DFT results

[HISS + transition-state theory with r2SCAN prefactors] H interstitial in low-density amorphous InGaZnO4 (5.53 g/cm³), mean across samples (remark: a learned potential made the glass; the activation energy is too high, to judge by measurements): log10 of the defect's diffusivity in cm²/s (charge +1, at 100 °C) = -20.4, log10 of the defect's diffusivity in cm²/s (charge +1, at 200 °C) = -16.4, log10 of the defect's diffusivity in cm²/s (charge +1, at 300 °C) = -13.8, log10 of the defect's diffusivity in cm²/s (charge +1, at 400 °C) = -11.9
[DFT (PBEsol)] Mo in Im-3m, interstitial B at the 1/2⟨111⟩ screw dislocation, Burgers vector 1/2⟨111⟩, line along ⟨111⟩, one defect per 8.1 Å of line: distance from B to its nearest atom (in the bulk) = 1.98 Å, Löwdin charge of B (in the bulk) = -0.86 e
[r2SCAN+rVV10] amorphous SiO2 with 4.1 OH/nm², full inhibitor layer of benzoic acid (bound by PhCOOH + OH* → C7H5O2* + H2O), 1.45 nm² periodic slab, molecular surface concentration 3.4 nm⁻² (remark: one patch of a glass that a learned potential made; the slab has a lower form): highest occupied level of the slab (relative to vacuum) = -5.95 eV, lowest unoccupied level of the slab (relative to vacuum) = -2.15 eV
[harmonic transition-state theory on rev-vdW-DF2] Ru(CH3)(CO)* → Ru(CO)* + CH3* on Ru(0001) (remark: this method missed its lab check on barriers): log10 of the forward rate constant in s⁻¹ (200 °C) = 7.3, log10 of the forward rate constant in s⁻¹ (300 °C) = 8.2, log10 of the forward rate constant in s⁻¹ (400 °C) = 8.8, log10 of the backward rate constant in s⁻¹ (300 °C, per site at unit coverages) = 8.8